Simulation summary

Calculations on ZrS₂ monolayer contacted by Ir(100) with r²SCAN+rVV10 (remark: the sheet didn't stay whole) yield a rigid work of separation of 2.36 J/m², an interface distance d of 2.07 Å, a WF of the contact of 5.75 eV and a change in vacuum level upon adsorption of the 2D material of -0.588 eV. With r²SCAN+rVV10, we obtain for Fm3̄m KCl(110) grown on Fd3̄m La₂Zr₂O₇(110) a work of separation of 0.472 J/m², a shortest interatomic distance across the interface of 2.59 Å and an interface dipole Δ of -0.175 eV. Calculations on F4̄3m GaSb(111)A grown on P6₃/mmc MoSe₂(0001) with r²SCAN+rVV10 yield a work of separation of 0.336 J/m², a shortest interatomic distance across the interface of 3.35 Å and an interface dipole Δ of -0.0465 eV. With r²SCAN+rVV10, we obtain for Pnma NiSi(111) on C2/m Ga4GeO8(001) (remark: this method failed a lab check: work of separation) a work of separation of 2.00 J/m². Calculations on a Fm3̄m La(110)/Pm3̄m LaAlO₃(110) Schottky contact with r²SCAN+rVV10 with HSE06 band edges (remark: this method failed a lab check: a barrier's change between two metals on one substrate) yield an electron barrier height of 0.496 eV and a hole barrier height of 4.37 eV. With HSE06 with r²SCAN's spin-orbit shift, we obtain for Ca(OH)₂/MoS₂ bilayer a calculated band gap of MoS₂ of 2.07 eV and a calculated band gap of Ca(OH)₂ of 5.13 eV. With r²SCAN+rVV10, we obtain for Fm3̄m CrN(100) grown on I4₁/amd NbBO₄(100) a work of separation of 1.30 J/m², a shortest interatomic distance across the interface of 1.97 Å and an interface dipole Δ of -1.20 eV. With r²SCAN+rVV10, we obtain for Fm3̄m TbAs(100) grown on I4mm BaSrTi₂O₆(110) [perovskite (100)] (remark: this method failed a lab check: work of separation) a work of separation of 2.07 J/m². Calculations on P2₁/c La₂Si₂O₇(011) grown on P4̄m2 AlInP₂(100) [zincblende (110)], coincidence cell 2 with r²SCAN+rVV10 yield a work of separation of 0.886 J/m², a shortest interatomic distance across the interface of 1.80 Å and an interface dipole Δ of -1.17 eV. With r²SCAN+rVV10, we obtain for Pmc21 AlInN2(010) [wurtzite (10-10)] on I4/mmm Tb2O2Te(101) a work of separation of 1.30 J/m², a shortest interatomic distance across the interface of 2.18 Å and an interface dipole Δ of 1.36 eV. Calculations on MoSe₂/In2Se3-oct bilayer with r²SCAN+rVV10 with HSE06 band edges (remark: this method failed a lab check: barrier for holes) yield an Ev(In₂Se₃-oct) - Ev(MoSe₂) of -1.12 eV. Calculations on Mo(110) on Li3PO4(010) (lithiophosphate structure) with r²SCAN+rVV10 with HSE06 band edges yield an electron barrier height of 3.73 eV.